Computed values

Y5SbBi4 (I4/m), (110) surface, 13.9 Å film / WC (remark: doubtful: it includes the strain energy of another functional's geometry) / surface energy 0.87 J/m²
rhombohedral AuBi2Te(11-20) surface (R-3m), 8.3 Å thick film / r²SCAN / surface energy 0.46 J/m²
monoclinic MgPbSe2(100) surface (C2/m), 10.1 Å thick film / PBEsol / surface energy 0.71 J/m²
MgSc2Pd4Sn (R-3m), (11-20) surface, 9.1 Å film / WC (remark: doubtful: it includes the strain energy of another functional's geometry) / surface energy 1.39 J/m²
CaCuAl (I4/mmm), (100) surface, 8.6 Å film / optB88-vdW (remark: doubtful: it includes the strain energy of another functional's geometry) / surface energy 0.99 J/m²
orthorhombic CaMn2NP(100) surface (Cmcm), 5.3 Å thick film / PBEsol / surface energy 1.97 J/m²
trigonal Ag2BiPSr2(11-20) surface (P3m1), 9.3 Å thick film / HISS (remark: doubtful: it includes the strain energy of another functional's geometry) / surface energy 0.54 J/m²
rhombohedral AgCaPdZn(11-20) surface (R3m), 8.8 Å thick film / r²SCAN+SOC / surface energy 0.98 J/m²
Ruddlesden-Popper Ba2O4Sn(100) surface (I4/mmm), 10.4 Å thick film / PET-OMat-S (machine-learned potential) / surface energy 0.81 J/m²
tetragonal AuBaNiP(101) surface (P4/nmm), 11.0 Å thick film / PBEsol / surface energy 0.78 J/m²
Au5In2Sb2 (P-3m1), (11-20) surface, 8.2 Å film / PBEsol (remark: doubtful: the cells may differ in a second way, such as a distortion that only some of them made, so their differences needn't come from the stated change) / surface energy 0.57 J/m²
Sc3CoIn3Ge2 (P-62m), (10-10) surface, 12.1 Å film / HSE06 (remark: doubtful: it includes the strain energy of another functional's geometry) / surface energy 1.02 J/m²
rhombohedral Cu2Ge2Mg2Y(11-20) surface (R-3m), 8.4 Å thick film / HSE06 (remark: doubtful: it includes the strain energy of another functional's geometry) / surface energy 1.09 J/m²
tetragonal Br6Tl2W(101) surface (I4/m), 11.7 Å thick film / r²SCAN / surface energy 0.08 J/m²
tetragonal GeTaTi(001) surface (I4/mmm), 7.1 Å thick film / r²SCAN / surface energy 1.47 J/m²
tetragonal AgCu2Mg(100) surface (I-4m2), 9.6 Å thick film / LDA (remark: doubtful: it includes the strain energy of another functional's geometry) / surface energy 1.44 J/m²